First-principles data

r2SCAN+rVV10 gives a freestanding (211)-oriented antipolar Pbca Hf0.5Zr0.5O2 thin film with a thickness of 5 cation layers (Miller indices referred to a 10.0 × 5.2 × 5.1 Å cell, alternating Hf and Zr planes, under -3% biaxial strain, clean surfaces) (remark: the same calculation in HSE06 missed its lab check; the k-mesh can miss a band edge) an ionisation energy (from the bulk band edge, face with the higher vacuum level) of 7.72 eV and an ionisation energy (from the bulk band edge, face with the lower vacuum level) of 7.05 eV.

one-shot HSE06 on r2SCAN+rVV10 orbitals and geometries predicts that an isolated slab with 8 metal-atom layers built from bulk ferroelectric Pca21 HfO2 in the (011) orientation (polar axis along c, 4 H2O adsorbed on each surface and 1 H⁺ transferred from the positive to the negative surface per 37 Å² cell) (remark: not checked against measurements; some molecules are loosely bound and turn easily; sensitive to the arrangement of H; the k-mesh can miss a band edge) has an ionisation energy (polarization's negative face) of 7.01 eV, an electron affinity (polarization's positive face) of 1.79 eV and an electron affinity (polarization's negative face) of 0.99 eV.

r2SCAN+rVV10 predicts that an unsupported (0001) film of hexagonal (P-3m1) La2O3, 4 cation layers thick (Miller indices referred to a 3.9 × 3.9 × 6.1 Å cell, 2×2 surface cell, 1 H2O adsorbed per 53 Å² cell on each surface) (remark: the same calculation in HSE06 missed its lab check; it may have no barrier to the lower form; sensitive to the arrangement of H; only metastable; the k-mesh can miss a band edge) has an ionisation energy (from the bulk band edge, mean of both faces) of 5.07 eV.

one-shot HSE06 on r2SCAN+rVV10 orbitals and geometries predicts that a free-standing (110) film of 6 cation layers cut from rutile (P42/mnm) TiO2 (2×1 cell, bare, doped with 1 La for Ti and 1 F for O per 38 Å² cell, dopants in the second cation layer) (remark: not checked against measurements; the k-mesh can miss a band edge) has an ionisation energy (face near the dopants) of 8.67 eV and an ionisation energy (far face) of 8.23 eV.